DFT results

PBE predicts that ReO3-type tungstia has a lowest optical phonon at the zone centre (negative if imaginary) of -293.1 cm⁻¹.
EAM (force field) predicts that L12 AgAu₃ has a lowest optical phonon at the zone centre (negative if imaginary) of 84.39 cm⁻¹.
PET-OMAD-S (machine-learned potential) gives Ga4Cl7 [R-3m] a lowest optical phonon at the zone centre (negative if imaginary) of -36.30 cm⁻¹.
PET-OMat-S (machine-learned potential) predicts that TaCoAl₄ [R-3m] has a lowest optical phonon at the zone centre (negative if imaginary) of 135.0 cm⁻¹.